First-principles data

crystal  symmetry  method  remark  enthalpy of mixing ΔH_mix from the I-4m2 end members RbLiCdS2 and RbLiCdSe2 [meV per atom]
RbLiCdSeS  C2221  optB88-vdW  doubtful: it includes the strain energy of another functional's geometry  3.312